Computed values

With ωB97M(2)//PBE0-D3(BJ), we obtain for the gas-phase reaction GaMe3 + H2S → GaMe2(SH) + CH4 (remark: not checked against measurements) an enthalpy of reaction at 298 K of -115.6 kJ/mol.
With PW6B95-D3(BJ)//ωB97X-D3(BJ), we obtain for the gas-phase reaction Ni(allyl)Cp + Si2H6 → NiHCp + CH2CHCH2SiH2SiH3 (remark: not checked against measurements) a ΔH_rxn at 298 K of 98.7 kJ/mol.
With PW6B95-D3(BJ)//ωB97X-D3(BJ), we obtain for the reaction of MoO2Br2 with HCOOH to form MoO2(HCOO)Br and HBr in the gas phase (remark: the same calculation in ωB97M-V missed its lab check on transition metals' reaction enthalpies) a ΔH_rxn at 298 K of 33.1 kJ/mol.
Calculations on the gas-phase reaction Al(CH3)F2 → AlF2 + CH3 with PBE0-D3(BJ) (remark: not checked against measurements) yield an enthalpy of reaction at 298 K of 343.7 kJ/mol and a ΔrS at 298 K, 1 bar of 145 J/(mol K).
Calculations on the gas-phase reaction WOF4 → WOF3 + F with ωB97M(2)//PBE0-D3(BJ) yield an enthalpy of reaction at 298 K of 537.4 kJ/mol.
With r2SCAN-D4//ωB97X-D3(BJ), we obtain for the gas-phase ligand exchange CuCl + Al(N(CH3)2)3 → Cu(N(CH3)2) + Al(N(CH3)2)2Cl (remark: not checked against measurements) a ΔH_rxn at 298 K of 46.0 kJ/mol.
Calculations on the gas-phase silylation Ir(acac)(CO)2 + Si2H6 → Ir(SiH3)(CO)2 + SiH3OC(CH3)(CHC(CH3)(O)) (acac: acetylacetonate) with ωB97M-V//ωB97X-D3(BJ) (remark: not checked against measurements) yield a ΔH_rxn at 298 K of 84.8 kJ/mol, a ΔG_r at 1 bar and 100 °C of 69.2 kJ/mol, a ΔG_r at 1 bar and 200 °C of 65.4 kJ/mol, a ΔG_r at 1 bar and 300 °C of 61.7 kJ/mol and a ΔG_r at 1 bar and 400 °C of 58.1 kJ/mol.
Calculations on the gas-phase reaction MoF4 + NH3 → MoF3(NH2) + HF with PBE0-D3(BJ) (remark: not checked against measurements) yield an enthalpy of reaction at 298 K of 33.3 kJ/mol and a molar reaction entropy Δ_rS_m at 298 K and 1 bar of 13 J/(mol K).
With PW6B95-D3(BJ)//ωB97X-D3(BJ), we obtain for the gas-phase reaction Hf(CH3O)3Cp + cyclo[CH2SiH2CH2SiH2] → Hf(CH2SiH2CH2SiH2(cyclo[CHCHCHCHCH]))(CH3O)3 (second reactant: a molecular model of a carbosilane ring of two Si; surface modeled: a low-k organosilicate) (remark: not checked against measurements) a ΔH_rxn at 298 K of 40.3 kJ/mol.
Calculations on the gas-phase reaction Al(acac)3 + NH3 → Al(NH2)(acac)2 + Hacac (acac: acetylacetonato) with ωB97M(2)//PBE0-D3(BJ) (remark: not checked against measurements) yield an enthalpy of reaction at 298 K of 132.7 kJ/mol.
Calculations on the gas-phase protolysis Ir(C2H4)2Cp + HI → Ir(C2H4)2I + CpH with PW6B95-D3(BJ)//ωB97X-D3(BJ) (remark: the same calculation in ωB97M-V missed its lab check on transition metals' reaction enthalpies) yield a ΔH_rxn at 298 K of 90.4 kJ/mol.
Calculations on the gas-phase abstraction Ru(cymene)(tmm) + H → Ru(cyclo[C(CH(CH2)(CH3))CHCHC(CH3)CHCH])(tmm) + H2 (cymene: p-cymene, tmm: trimethylenemethane) with PW6B95-D3(BJ)//ωB97X-D3(BJ) (remark: the same calculation in ωB97M-V missed its lab check on transition metals' reaction enthalpies) yield a ΔH_rxn at 298 K of -11.0 kJ/mol.